Calculated properties

1. ordered Mg₁.₈₇₅Zn₀.₁₂₅TaN₃ (space group #1): r2SCANh formation energy from the elements -1.24 eV atom⁻¹
2. GaPtO₄ (space group #109): DFT (r2SCAN) (remark: the crystal is unstable) O₂ release energy -0.77 eV per molecule